DFT results

Crystal  System  Functional  Remark  Result
clean TiN (100) facet  reaction [C6H13S]* + MoCl5 → Cl* + [C6H13S]MoCl4 at a full inhibitor layer of hexanethiol (bound by HexSH → C6H13S* + ½ H2; 5.6 per nm²), 10 Pa gas pressure, 1.78 nm² cell  transition-state theory on optB88-vdW//r2SCAN+rVV10  not checked against measurements; a higher saddle may lie on the way; from a constrained structure, not a true saddle; the adsorbed precursor is ionized, so this holds only at about one per cell; with estimated vibrations  activation energy for reaction out of the adsorbed state from the Arrhenius equation at 400 °C 2.74 eV; log10 k_fwd (k_fwd in s⁻¹, adsorbed reactant) at 400 °C -9.2
(0001) surface of β-Si3N4 with 6.0 OH and 6.0 NH groups per square nanometre  reaction OH* + BuSH → SBu* + H2O (BuSH = butanethiol), 10 Pa gas pressure, 1.50 nm² cell  transition-state theory on optB88-vdW//r2SCAN+rVV10  r2SCAN+rVV10 missed its lab check on sticking probabilities; the slab has a lower form  activation energy for reaction out of the adsorbed state from the Arrhenius equation at 250 °C 2.37 eV; log10 k_fwd (k_fwd in s⁻¹, adsorbed reactant) at 250 °C -11.7; log10(k_−1/s⁻¹) for the reverse step at 250 °C -2.2; base-10 logarithm of the reactive sticking coefficient, 250 °C -22.9
amorphous HfO2 with 6.7 OH per nm²  reaction [C2H5O]* + HfCl4 → Cl* + [C2H5O]HfCl3 at a full inhibitor layer of ethanol (bound by EtOH + OH* → C2H5O* + H2O; 5.9 per nm²), 1.19 nm² cell, gas at 10 Pa  transition-state theory on rev-vdW-DF2//r2SCAN+rVV10  not checked against measurements; from a constrained structure, not a true saddle; one patch of a glass that a learned potential made; the top may be a constrained point on the way into the layer; with estimated vibrations  activation energy for reaction out of the adsorbed state from the Arrhenius equation at 250 °C 0.68 eV; log10 k_fwd (k_fwd in s⁻¹, adsorbed reactant) at 250 °C 5.5; base-10 logarithm of the reactive sticking coefficient, 250 °C -7.4
OH-terminated amorphous SiO2 (4.1 OH nm⁻²)  reaction O-H* + Ru(tmm)(CO)3 → O-Ru(CO)3(tmm·H)* (Ru(tmm)(CO)3 = tricarbonyl(trimethylenemethane)ruthenium) at a full inhibitor layer of 2,2,6,6-tetramethyl-3,5-heptanedione (enol) (bound by Hthd + OH* → C11H19O2* + H2O; 1.4 per nm²), less one molecule per cell,, 10 Pa gas pressure, 1.45 nm² cell  transition-state theory on rev-vdW-DF2//r2SCAN+rVV10  not checked against measurements; one patch of a glass that a learned potential made; the slab has a lower form; with estimated vibrations  activation energy for reaction out of the adsorbed state from the Arrhenius equation at 250 °C 0.95 eV; log10 k_fwd (k_fwd in s⁻¹, adsorbed reactant) at 250 °C 2.9; log10(k_−1/s⁻¹) for the reverse step at 250 °C 2.9; log10 of the site-normalized forward reaction rate in s⁻¹ at 250 °C, treating the reaction as irreversible -4.8
bare Cu(111)  reaction [C6H5S]* + Hf(NMe2)4 → NMe2* + [C6H5S]Hf(NMe2)3 (Hf(NMe2)4 = tetrakis(dimethylamido)hafnium) at a full inhibitor layer of benzenethiol (bound by PhSH → C6H5S* + ½ H2; 5.4 per nm²), less one molecule per cell,, 1.48 nm² cell, gas at 10 Pa  transition-state theory on r2SCAN+rVV10  not checked against measurements; a higher saddle may lie on the way; an inhibitor lifts off the surface, over an unknown barrier; from a constrained structure, not a true saddle; with estimated vibrations  activation energy for reaction out of the adsorbed state from the Arrhenius equation at 250 °C 2.43 eV; log10(ν / s⁻¹) of the reaction out of the adsorbed state at 250 °C 9.9; log10 k_fwd (k_fwd in s⁻¹, adsorbed reactant) at 250 °C -13.5; log10(k_−1/s⁻¹) for the reverse step at 250 °C 7.9; base-10 logarithm of the reactive sticking coefficient, 250 °C -27.3
disordered RuO2 layer on Ru(0001), with 3.8 OH per nm² (a model of ruthenium's native oxide)  reaction O-H* + HfCl4 → O-HfCl3* + HCl at a full inhibitor layer of acetic acid (bound by AcOH + OH* → C2H3O2* + H2O; 3.8 per nm²), less one molecule per cell,, 1.57 nm² cell, gas at 10 Pa  transition-state theory on rev-vdW-DF2//r2SCAN+rVV10  not checked against measurements; from a constrained structure, not a true saddle; its electronic state is in doubt; one patch of a glass that a learned potential made; the reference layer relaxed to a lower form; the true top may be higher; with estimated vibrations  activation energy for reaction out of the adsorbed state from the Arrhenius equation at 250 °C 0.49 eV; log10 k_fwd (k_fwd in s⁻¹, adsorbed reactant) at 250 °C 8.4; base-10 logarithm of the reactive sticking coefficient, 250 °C 0.0
bare (110) face of tungsten  reaction Hf(OtBu)4 → C16H35HfO4* + H* (by C-H scission; Hf(OtBu)4 = tetrakis(tert-butoxo)hafnium) at a full inhibitor layer of butanethiol (bound by BuSH → C4H9* + S* + ½ H2; 2.7 per nm²), less one molecule per cell,, 10 Pa gas pressure, 1.48 nm² cell  transition-state theory on optB88-vdW//r2SCAN+rVV10  not checked against measurements; with estimated vibrations  activation energy for reaction out of the adsorbed state from the Arrhenius equation at 250 °C 0.63 eV; log10 k_fwd (k_fwd in s⁻¹, adsorbed reactant) at 250 °C 3.7; log10(k_−1/s⁻¹) for the reverse step at 250 °C 5.2; base-10 logarithm of the reactive sticking coefficient, 250 °C -3.4
OH-terminated amorphous Al2O3 (7.2 OH nm⁻²)  reaction Mo(C6H6)2 → Mo(C6H6)* + C6H6 at a full inhibitor layer of acetic acid (bound by AcOH + OH* → C2H3O2* + H2O; 5.4 per nm²), less one molecule per cell,, 10 Pa gas pressure, 1.11 nm² cell  transition-state theory on HSE06-D3(BJ)//r2SCAN+rVV10  not checked against measurements; a lower path may exist; an unconfirmed saddle; one patch of a glass that a learned potential made; the reference layer relaxed to a lower form; the slab has a lower form; with estimated vibrations  activation energy for reaction out of the adsorbed state from the Arrhenius equation at 250 °C 1.82 eV; log10 k_fwd (k_fwd in s⁻¹, adsorbed reactant) at 250 °C -5.8